First-principles data

* Al3Sn2F17 (space group Cm): DFT (r2SCAN) average voltage vs. Li down to 1.5 V 3.15 V, specific capacity for lithium down to 1.5 V 334 mAh/g, volume change on Li uptake down to 1.5 V 11 %
* nickel orthophosphate (Ni3(PO4)2) (space group Cmce): r²SCAN+U average voltage vs. Li down to 1.5 V 2.77 V, specific capacity for lithium down to 1.5 V 439 mAh/g, volume change on Li uptake down to 1.5 V 47 %, share of the capacity that could be charge-compensated by complete reduction of nickel 100 %